Computed values

Formula, Space group, Functional, Result
CsNaPtAs2, Cmcm, r2SCAN+rVV10 shifted to the HSE06 gap, long-wavelength index of refraction 3.18; ε_∞ 10.1; real part of the complex refractive index at 589 nm 4.32; zero-frequency electronic birefringence Δn(0) 0.694; 589 nm birefringence 0.720; lowest photon energy with direct absorption coefficient α_dir ≥ 1 μm⁻¹ 1.31 eV
RbF·H₂O, No. 62, r²SCAN, m_e* along b 0.49 mₑ; electron effective mass along the a axis 0.52 mₑ; effective electron mass in the c direction 0.52 mₑ
AuPd₂Zr₂, No. 63, r²SCAN, interband ε_2 at 0.5 eV 63; interband ε_2 at 0.75 eV 50; interband ε_2 at 1 eV 24; interband ε_2 at 1.25 eV 20; interband ε_2 at 1.5 eV 15; interband ε_2 at 2 eV 13
AlZnCuPd, No. 99, r²SCAN, principal component of the electric field gradient at the aluminum site -0.16 ×10²¹ V/m²; EFG asymmetry parameter η at the Al site 0.00; absolute value of the nuclear quadrupole coupling constant of aluminum 0.574 MHz; highest NQR transition frequency for Al 0.172 MHz
PdOsTi₂Sb₂, No. 122, r2SCAN + SOC, r²SCAN bandgap including SOC 0.76 eV
Sr2MgCu4Si3, P-4m2, r²SCAN, resistivity–mean free path product along the worst axis 18.1 ×10⁻¹⁶ Ω m²
IrCoY₂, No. 225, r²SCAN, ħω_p 3.53 eV; square root of the mean-square Fermi velocity 5.38 ×10⁵ m/s; ρλ 22.2 ×10⁻¹⁶ Ω m²
Ni₉Ti₂Ge, No. 123, r²SCAN, absolute value of the nuclear quadrupole coupling constant of germanium 3.02 MHz; highest NQR transition frequency for Ge 0.504 MHz
Pd₄Ba₃As₄, No. 47, r²SCAN, wavelength at the reflectance minimum 610 nm; reflectance at the dip 34 %
Am₂Fr₃Cl₈, No. 2, r2SCAN+rVV10, μ_0M_s 0.32 T; spin polarisation at the Fermi level 100 %
KTl4F12, Im-3, r²SCAN, minimum Tl–F interatomic distance 2.20 Å; minimum K–F interatomic distance 2.92 Å
Ca₂SrS₃, No. 71, r²SCAN, S 3p electron count per atom (filled states) 5.5; VBM-referenced center of mass of the occupied S 3p partial DOS -1.29 eV